Computed values

We ran r2SCAN+U on ZnFeTi(PO₄)₃ in R3c and found that its average volume of zinc atoms by Bader partitioning is 10.1 Å^3, its average volume of iron atoms by Bader partitioning is 7.3 Å^3, its average volume of titanium atoms by Bader partitioning is 6.9 Å^3, its average volume of phosphorus atoms by Bader partitioning is 2.8 Å^3 and its average volume of oxygen atoms by Bader partitioning is 15.1 Å^3.
We ran DFT-r2SCAN on V₁₃Al₃ in Amm2 and found that its average volume of vanadium atoms by Bader partitioning is 13.8 Å^3 and its average volume of aluminum atoms by Bader partitioning is 15.1 Å^3.
When K₂NiP₂ in Cmcm is calculated with DFT-r2SCAN, the average volume of potassium atoms by Bader partitioning is 22.1 Å^3, the average volume of nickel atoms by Bader partitioning is 15.1 Å^3 and the average volume of phosphorus atoms by Bader partitioning is 31.3 Å^3.
When Zr₂PdZn in I4/mmm is calculated with DFT-r2SCAN, the average volume of zirconium atoms by Bader partitioning is 15.9 Å^3, the average volume of palladium atoms by Bader partitioning is 22.9 Å^3 and the average volume of zinc atoms by Bader partitioning is 18.3 Å^3.
We ran DFT-r2SCAN on LaC6N9 in Cmcm and found that its average volume of lanthanum atoms by Bader partitioning is 18.5 Å^3, its average volume of carbon atoms by Bader partitioning is 7.3 Å^3 and its average volume of nitrogen atoms by Bader partitioning is 18.8 Å^3.
When Mn₂O₃F in C2 is calculated with r2SCAN+U, the average volume of manganese atoms by Bader partitioning is 7.2 Å^3, the average volume of oxygen atoms by Bader partitioning is 11.6 Å^3 and the average volume of fluorine atoms by Bader partitioning is 11.1 Å^3.
We ran DFT-r2SCAN on La2Pd5Si in I4mm and found that its average volume of lanthanum atoms by Bader partitioning is 21.3 Å^3, its average volume of palladium atoms by Bader partitioning is 21.7 Å^3 and its average volume of silicon atoms by Bader partitioning is 15.0 Å^3.
When CaGeSi in R3̄m is calculated with DFT-r2SCAN, the average volume of calcium atoms by Bader partitioning is 14.6 Å^3, the average volume of germanium atoms by Bader partitioning is 27.3 Å^3 and the average volume of silicon atoms by Bader partitioning is 25.4 Å^3.